monoclinic La2MnRuO6 (P2_1/c, monoclinic)
functional: r²SCAN
ΔEf: -2.70 eV/atom

tetragonal Fe5CoGa2 (P4/mmm, tetragonal)
functional: r²SCAN
ΔEf: -0.13 eV/atom

hexagonal TaCo3 (P6_3/mmc, hexagonal)
functional: r²SCAN
ΔEf: -0.08 eV/atom

KLiTe (P4/nmm)
functional: r²SCAN+rVV10
ΔEf: -1.26 eV/atom

monoclinic CaMg(CO3)2 (P2_1/c, monoclinic)
functional: r²SCAN
ΔEf: -2.29 eV/atom
experiment: CaMg(CO3)2 (dolomite, R-3): formation enthalpy = -2326.3 kJ/mol, or -2.411 eV/atom (298 K)

monoclinic Rb2NaLuBr6 (P2_1/c, monoclinic)
functional: r²SCAN+rVV10
ΔEf: -2.03 eV/atom

RbScF4 (P21/m)
functional: r²SCAN+rVV10
ΔEf: -3.92 eV/atom

triclinic NHCl4 (P-1, triclinic)
functional: r²SCAN+D3
ΔEf: 0.02 eV/atom

tetragonal LaAg2O4 (I4_1/a, tetragonal)
functional: r²SCAN
ΔEf: -1.47 eV/atom

BaSb2O6 (P-31m)
functional: r²SCAN
ΔEf: -2.08 eV/atom

orthorhombic CsGeCl3 (Cmc2_1, orthorhombic)
functional: HSEsol
ΔEf: -1.40 eV/atom

trigonal Li3BN2 (P-3m1, trigonal)
functional: r²SCAN
ΔEf: -0.80 eV/atom
experiment: Li3BN2 (phase not stated): formation enthalpy = -534.5 kJ/mol, or -0.9233 eV/atom (298 K, oxide melt solution calorimetry)

tetragonal Ac4NiMn3O12 (P4/m, tetragonal)
functional: r²SCAN+U
ΔEf: -2.93 eV/atom

rhombohedral AlNbWO7 (R3, rhombohedral)
functional: r²SCAN
ΔEf: -2.73 eV/atom

orthorhombic CaPdSn2 (Cmcm, orthorhombic)
functional: GGA-PBE
ΔEf: -0.66 eV/atom

MgTa3H5 (Cm)
functional: r²SCAN
ΔEf: -0.22 eV/atom

orthorhombic Cs5Nb2Sn10 (Amm2, orthorhombic)
functional: r²SCAN
ΔEf: -0.22 eV/atom

triclinic ReO2Cl3 (P-1, triclinic)
functional: r²SCAN+rVV10
ΔEf: -1.16 eV/atom

tetragonal BaLaCu2O5 (P4/mmm, tetragonal)
functional: GGA-PBEsol
ΔEf: -1.92 eV/atom

SrCr2As2 (I4/mmm)
functional: r²SCAN
ΔEf: -0.70 eV/atom

Tl2ZnSiSe4 (I-4)
functional: r²SCAN+rVV10
ΔEf: -0.56 eV/atom

tetragonal CsRhAuAs (P4/nmm, tetragonal)
functional: GGA-PBE
ΔEf: -0.46 eV/atom

orthorhombic RbCuSb2Te4 (Cmcm, orthorhombic)
functional: r²SCAN+rVV10
ΔEf: -0.33 eV/atom

monoclinic Tl4Cu2Fe4O9 (Cm, monoclinic)
functional: r²SCAN
ΔEf: -1.17 eV/atom